| Formula | Space group | Case | Functional | Remark | Result |
|---|---|---|---|---|---|
| wurtzite gallium mononitride | P63mc | pair made of B replacing Ga and Ca replacing Ga (B_Ga–Ca_Ga), charge 0, Cs symmetry, local vibrational mode: the 6th highest of 9, mostly of atoms other than the defect's B, in a phonon gap | r2SCAN meta-GGA | its lab check passed, but had no case like this | Δω_harm (¹⁴N → ¹⁵N at an N site 1.54 Å from the defect B) -8.4 cm-1 |
| diamond-cubic germanium | - | pair made of a N substitutional and O at an interstitial site (N_Ge–O_i), at the measured lattice, charge 0, C1 symmetry, local vibrational mode: the 4th highest of 4 | r2SCAN meta-GGA | the cell may be too small | change in harmonic vibrational frequency upon ¹⁸O labeling of the ¹⁶O atom of the defect -13.0 cm-1; ν_harm(¹⁵N) − ν_harm(¹⁴N) for isotopic substitution of the defect N -0.4 cm-1 |